Computed values

Compound & Symmetry & Method & Result \\
\hline
Y₃AuTe₂ & Fddd & r2SCAN+rVV10 & maximum ρλ over the transport axes 52.2 ×10⁻¹⁶ Ω m² \\
orthorhombic intermetallic Sc$_{13}$Mg$_3$ & Amm2, #38 & r2SCAN & maximum ρλ over the transport axes 53.2 ×10⁻¹⁶ Ω m²; current spin polarisation P -23 % \\
tetragonal intermetallic HfIr$_4$Zn$_2$Sn & P4/mmm, #123 & r2SCAN & maximum ρλ over the transport axes 29.1 ×10⁻¹⁶ Ω m² \\
PdI2Br & Pmmn & r2SCAN+rVV10 & maximum ρλ over the transport axes 68.6 ×10⁻¹⁶ Ω m² \\
orthorhombic intermetallic SrZn$_2$Al$_5$ & Immm, #71 & r2SCAN & maximum ρλ over the transport axes 37.8 ×10⁻¹⁶ Ω m² \\
rhombohedral Yb$_6$RuO$_{12}$ (ytterbium ruthenium oxide) & R-3, #148 & r2SCAN & maximum ρλ over the transport axes 68.9 ×10⁻¹⁶ Ω m²; current spin polarisation P -98 % \\
hexagonal V$_4$GaC$_3$ (vanadium gallium carbide) & P6$_3$/mmc, #194 & r2SCAN & maximum ρλ over the transport axes 52.3 ×10⁻¹⁶ Ω m² \\
Na3AuGe4 & Pmmn & r2SCAN & maximum ρλ over the transport axes 410 ×10⁻¹⁶ Ω m² \\
orthorhombic intermetallic BaRhGa$_4$ & Pmma, #51 & r2SCAN & maximum ρλ over the transport axes 25.7 ×10⁻¹⁶ Ω m² \\
tetragonal Mn$_2$Co$_2$NiPtAl$_2$ & P-4m2, #115 & r2SCAN & maximum ρλ over the transport axes 15.7 ×10⁻¹⁶ Ω m²; current spin polarisation P 100 % \\
RuRh6Ga & P4/mmm & r2SCAN & maximum ρλ over the transport axes 17.3 ×10⁻¹⁶ Ω m² \\
Mo9NiSi6 & I-42m & r2SCAN & maximum ρλ over the transport axes 31.0 ×10⁻¹⁶ Ω m² \\
monoclinic Pd$_2$OF$_3$ & Pm, #6 & r2SCAN & maximum ρλ over the transport axes 216 ×10⁻¹⁶ Ω m² \\
YScZn4 & P6/mmm & r2SCAN & maximum ρλ over the transport axes 14.3 ×10⁻¹⁶ Ω m² \\
monoclinic intermetallic Pd$_6$CuIn$_3$ & P2$_1$/m, #11 & r2SCAN & maximum ρλ over the transport axes 18.4 ×10⁻¹⁶ Ω m² \\
orthorhombic intermetallic BaPd$_2$Au$_{10}$ & Fmmm, #69 & r2SCAN & maximum ρλ over the transport axes 23.0 ×10⁻¹⁶ Ω m² \\
tetragonal intermetallic Ca$_4$AgIn$_3$ & P4/mmm, #123 & r2SCAN & maximum ρλ over the transport axes 16.2 ×10⁻¹⁶ Ω m² \\
Er2Ru3Ge5 & Ibam & r2SCAN & maximum ρλ over the transport axes 226 ×10⁻¹⁶ Ω m² \\
orthorhombic intermetallic Pt$_{14}$CuIn & Amm2, #38 & r2SCAN & maximum ρλ over the transport axes 19.1 ×10⁻¹⁶ Ω m² \\
hexagonal intermetallic Ti$_2$Pd$_2$GaAl & P-6m2, #187 & r2SCAN & maximum ρλ over the transport axes 24.2 ×10⁻¹⁶ Ω m² \\
Hf3ZrN2 & C2/m & r2SCAN & maximum ρλ over the transport axes 19.7 ×10⁻¹⁶ Ω m² \\
orthorhombic intermetallic Sc$_2$Zr$_3$In$_3$ & Pmmm, #47 & r2SCAN & maximum ρλ over the transport axes 32.0 ×10⁻¹⁶ Ω m² \\
monoclinic BaLa$_4$Te$_5$ (barium lanthanum telluride) & C2/m, #12 & r2SCAN+rVV10 & maximum ρλ over the transport axes 31.1 ×10⁻¹⁶ Ω m² \\
tetragonal Zr$_2$WRu$_5$B$_2$ (zirconium tungsten ruthenium boride) & P4/mbm, #127 & r2SCAN & maximum ρλ over the transport axes 46.2 ×10⁻¹⁶ Ω m² \\